ZnCu3Ni4 in I4/mmm, gallium at the zinc position (Ga_{Zn}), 1 in 4 | MACE-MPA-0 (machine-learned potential) | substitution energy -0.7 eV
ZrRb2Br6 in I4/m, barium at the rubidium position (Ba_{Rb}), 1 in 8 | PBEsol | substitution energy -0.8 eV
GaCd2AgSe4 in I-42m, germanium at the gallium position (Ge_{Ga}), 1 in 5 | PET-OMat-S+D3(BJ) (machine-learned potential) | substitution energy 1.3 eV
Al5In3PAs7 in Cm, germanium at the aluminum position (Ge_{Al}) (site 2 of 5), 1 in 15 | HSE06 (remark: doubtful: it includes the strain energy of another functional's geometry) | substitution energy 2.0 eV
ZrSn2F8 in C2/m, bismuth at the tin position (Bi_{Sn}), 1 in 6 | HSE06 (remark: doubtful: it includes the strain energy of another functional's geometry) | substitution energy 1.6 eV
Ga4TeS3 in P3m1, bismuth at the tellurium position (Bi_{Te}), 1 in 4 | MACE-MPA-0+D3(BJ) (machine-learned potential) | substitution energy 1.0 eV
AlCo2Si2 in P-3m1, silver at the cobalt position (Ag_{Co}), 1 in 12 | HSE06 | substitution energy 2.2 eV
AsP, lead at the arsenic position (Pb_{As}) in a sheet, 1 in 16 | PET-OMat-S (machine-learned potential) | substitution energy 0.5 eV
AlB2-type MnB2 in P6/mmm, arsenic at the manganese position (As_{Mn}), 1 in 8 | r²SCAN+rVV10 (remark: not the ground state) | substitution energy 4.8 eV
fluorite-type Sn2Pt, ruthenium at the platinum position (Ru_{Pt}), 1 in 8 | HSE06 (remark: doubtful) | substitution energy 0.7 eV
Mn2CdBr6, sulfur at the bromine position (S_{Br}) in a sheet, 1 in 24 | LDA (remark: doubtful: it includes the strain energy of another functional's geometry) | substitution energy 1.4 eV
Ir3Ca5O12 in P-62m, hafnium at the iridium position (Hf_{Ir}), 1 in 6 | LDA (remark: doubtful: it includes the strain energy of another functional's geometry) | substitution energy -7.3 eV
RuB in P-6m2, In substituting for Ru, 1 in 18 | optB86b-vdW (remark: doubtful: it includes the strain energy of another functional's geometry) | substitution energy 4.0 eV
Sn3ZrSe8 in P2/m, arsenic at the selenium position (As_{Se}) (site 1 of 3), 1 in 16 | r²SCAN+D3(BJ) | substitution energy 2.3 eV
Mo2VTiN4 in P-6m2, fluorine at the nitrogen position (F_{N}) (next to 3 Mo and 3 V), 1 in 16 | r2SCAN | substitution energy 0.0 eV
Cu3Ru4O12 in Im-3, phosphorus at the oxygen position (P_{O}), 1 in 24 | PBEsol | substitution energy 2.3 eV
ReMoW2S8 in Imm2, antimony at the tungsten position (Sb_{W}), 1 in 4 | rev-vdW-DF2 (remark: doubtful: it includes the strain energy of another functional's geometry) | substitution energy 5.9 eV
wolframite-type VInO4 in P2/c, copper at the indium position (Cu_{In}), 1 in 4 | HSE06 | substitution energy 4.2 eV
ZnAg2Mg in Fm-3m, lead at the magnesium position (Pb_{Mg}), 1 in 8 | SevenNet-0 (machine-learned potential) | substitution energy 1.2 eV
Zr2Hf2SSe7 in P3m1, arsenic at the selenium position (As_{Se}) (site 2 of 7), 1 in 28 | rVV10 | substitution energy 2.0 eV
Al2NiRu2Ti in P4mm, hafnium at the titanium position (Hf_{Ti}), 1 in 4 | PBEsol | substitution energy 0.3 eV
Sn3CoIr2Sc3 in P-62m, titanium at the scandium position (Ti_{Sc}), 1 in 9 | SevenNet-0 (machine-learned potential) | substitution energy 0.6 eV
Al5W in P6322, molybdenum at the tungsten position (Mo_{W}), 1 in 6 | r2SCAN | substitution energy -0.5 eV
V7Ge in Pm-3, silicon at the germanium position (Si_{Ge}), 1 in 4 | r²SCAN+SOC (remark: doubtful: it includes the strain energy of another functional's geometry) | substitution energy -0.4 eV